Computed values

Hf2NiPdCu2Al2 (P-4m2) / r2SCAN / theoretical band gap with spin-orbit coupling: 0.00 eV
U2VSe6 (uranium vanadium selenide) (C2/m, monoclinic) / r2SCAN+rVV10 / theoretical band gap with spin-orbit coupling: 0.00 eV
Ta2PdTe6 (tantalum palladium telluride) (C2/m, monoclinic) / HSE06 / theoretical band gap with spin-orbit coupling: 0.00 eV
CaIn2SnTe4 (calcium indium tin telluride) (P2/m, monoclinic) / HSE06 / theoretical band gap with spin-orbit coupling: 0.00 eV
Mg-Ir-Pd compound Mg6Ir2Pd (P-3m1, trigonal) / r2SCAN / theoretical band gap with spin-orbit coupling: 0.00 eV
Mg5Al2Sb6 (magnesium aluminum antimonide) (Pbam, orthorhombic) / HSE06 / theoretical band gap with spin-orbit coupling: 0.00 eV
Ca-In-Sn compound Ca3In12Sn (P4/mmm, tetragonal) / r2SCAN / theoretical band gap with spin-orbit coupling: 0.00 eV
Cr-Pd-Au compound Cr2Pd6Au (Fmmm, orthorhombic) / r2SCAN / theoretical band gap with spin-orbit coupling: 0.00 eV